Computed values

compound & space group & case & experimental value & functional & remark & result \\
\hline
KNa$_2$Sc$_2$TiSe$_6$ & P$\bar{3}$m1 & double counting: fixed, bands: pbesol, kelvin: 600 & - & PBEsol+DMFT at 600 K with a fixed double counting, paramagnetic & - & paramagnetic DMFT band gap 0.0 eV; m*/m$_{band}$ (DMFT) 2.06; γ$_{DMFT}$ per f.u. 29.5 mJ/(mol K²); largest screened local moment along one axis from paramagnetic DMFT 0.78 μB; maximum instantaneous local moment along a single axis (DMFT) 1.58 μB \\
AuGeN & C2/m & - & - & r2SCAN & - & ΔE$_f$ -0.04 eV per atom \\
Cs3RbAu4 & Pm-3m & - & - & r2SCAN & - & ρ 5.66 g cm⁻³; energy above the lowest-energy combination of other phases 66 meV atom⁻¹; E$_{coh}$ 2.34 eV per atom \\
Ba5CuC2O2 & Immm & - & - & r2SCAN & the magnetic order is undecided & magnetization M 0.05 μB/atom \\
BiPa$_2$S$_6$ & P$\bar{1}$ & - & - & r2SCAN+rVV10 & - & volume per atom 21.4 A^3/atom \\
Ti$_3$Ta$_3$Mn$_6$Ge$_5$Si & Amm2 & - & - & r2SCAN & - & magnetization M 0.91 μB/atom \\
CuSc3O6 & P-1 & - & - & r2SCAN & - & ΔE$_f$ -3.01 eV per atom \\
Fe$_2$ZnGa & P4/mmm & - & - & r2SCAN & - & spin-spiral energy gain over the lowest collinear state 0.0 meV per magnetic atom; turn angle per unit length of the magnetic spiral 0 ° per nm; spin-spiral turn angle between the closest neighbors that turn, measured from collinear alignment 0.00 deg; fraction of the spin-twist energy cost canceled by competing exchange interactions 55 % \\
Ti6Cr6SnGe5 & P21/m & - & - & r2SCAN & - & ΔE$_f$ -0.37 eV per atom \\
WMoO$_6$ & P2$_1$/c & - & - & r2SCAN+U & - & shear elastic modulus 45.9 GPa; elastic modulus 99 GPa \\
BiPtO$_4$ & C2/m & - & - & r2SCAN+rVV10 & - & magnetization M 0.00 μB/atom \\
Ca2SnS4 & I-42m & (001) surface & - & r2SCAN+rVV10 & - & VBM depth below vacuum 6.55 eV \\
ZnBeWMoN$_4$ & P3m1 & - & - & r2SCAN & - & volume per atom 9.7 A^3/atom \\
LiSi$_2$N$_3$ & Imm2 & - & - & r2SCAN & - & ρ 3.03 g cm⁻³; energy above the lowest-energy combination of other phases 61 meV atom⁻¹; E$_{coh}$ 5.47 eV per atom \\
Ag$_2$BiGeO$_5$ & P$\bar{1}$ & - & - & r2SCAN+rVV10 & - & ΔE$_f$ -1.03 eV per atom \\
epsilon-Fe$_3$C & - & - & Fe3C (cementite, orthorhombic, Pnma): density = 7.7 g/cm³ (300 K, from 0-73 GPa compression fit, powder X-ray diffraction) & r2SCAN & - & ρ 7.33 g cm⁻³; energy above the lowest-energy combination of other phases 149 meV atom⁻¹; E$_{coh}$ 5.25 eV per atom; electronic density of states at the Fermi level N(E$_F$) 0.57 per eV per atom \\